According to LAK on r2SCAN geometries, an O atom (bonded to 2 In and 2 Ga; 2.65 Å from the defect) at an O vacancy (charge 0; the missing O was bonded to 3 In and 1 Ga; nearest metals Ga at 1.5 Å, In at 2.0 Å, In at 2.4 Å, In at 2.5 Å and Ga at 3.5 Å) in amorphous In-Ga oxide (In:Ga = 1:1) (remark: such values missed their lab check; a learned potential made the glass) has a quadrupole coupling C_Q of ¹⁷O of 4.09 MHz.
According to LAK on r2SCAN geometries, an O atom (bonded to 3 In and 1 Zn; 2.53 Å from the defect) at interstitial H (charge -1; as a hydroxyl; nearest metals In at 2.2 Å, In at 2.5 Å, Zn at 2.5 Å, In at 2.9 Å and Zn at 3.2 Å) in amorphous In-Zn oxide (In:Zn = 2:1) (remark: such values missed their lab check; a learned potential made the glass; it may ionize in a larger cell; metals trap two of the electrons, and in HSE06 such forms are almost never as stable as charge +1) has a quadrupole coupling C_Q of ¹⁷O of -2.59 MHz.
According to DFT (r2SCAN), an In atom (bonded to 4 O; 1.74 Å from the defect) at an O vacancy with one H 3.7 Å away (charge -1; as H on metal; the missing O was bonded to 4 In; the metals nearest to the vacant site are Ga at 1.7 Å, In at 1.7 Å, In at 1.8 Å, In at 3.2 Å and Zn at 3.6 Å) in amorphous phase of In-Ga-Zn-O with 4:1:1 cation stoichiometry (remark: such values missed their lab check, which had only other elements; a learned potential made the glass; it may ionize in a larger cell; metals trap two of the electrons, and in HSE06 such forms are almost never as stable as charge +1) has a quadrupole coupling C_Q of ¹¹⁵In of -140 MHz and a field-gradient asymmetry η of 0.26.
According to DFT (r2SCAN), an O vacancy holding one H in amorphous In-Sn oxide (In:Sn = 1:1) (charge -1, with H bonded to Sn at 1.73 Å, In at 2.06 Å, and 2.23 Å from the nearest O) (remark: a learned potential made the glass; this method's wavenumbers just missed their lab check) has a highest harmonic wavenumber of H of 1716 cm-1 and a Bader charge of H of -0.38 e.